SevenNet-0 (machine-learned potential) gives MgAuBiTe3 (P21/m, monoclinic) a minimum optical phonon frequency ω_min at the Γ point (imaginary modes negative) of 19.89 cm⁻¹.
HSEsol gives the (10-10) surface of Zr3RhCo2Ga3 (P-62m) (6.0 Å film) (remark: doubtful: it includes the strain energy of another functional's geometry) a surface energy of 2.49 J m⁻².
DFT (PBEsol) predicts that LaTi2B2 (Fmmm, orthorhombic) has an average volume per atom of 16.2 A^3/atom.
DFT (PBEsol) predicts that zirconium on the lanthanum site (4-fold site) in La5Ru2Sn (Fmmm, orthorhombic) (substitution level 1/20) has a substitution energy of 0.50 eV.
BEEF-vdW gives a neutral vacancy on the hafnium sublattice (site 1 of 3) in MgHf3Pd4 (P4/mmm, tetragonal) (32-atom simulation cell) a DOS near E_F (about ±0.4 eV) of 0.716 states/eV per atom.
r2SCAN meta-GGA predicts that a neutral Ti-on-Zr antisite (site 3 of 3) in Zr5TiN6 (C2/m) (36-atom cell) has a DOS near E_F (about ±0.4 eV) of 0.386 states/eV per atom.
DFT-LDA predicts that a (110)-oriented TaRu2Fe surface (Fm-3m, cubic) (8.6 Å slab) has a magnetization M of 0.94 μB/atom.
DFT (PBEsol) gives ScNiSi3 (Cmmm, orthorhombic) a calculated bandgap of 0.00 eV.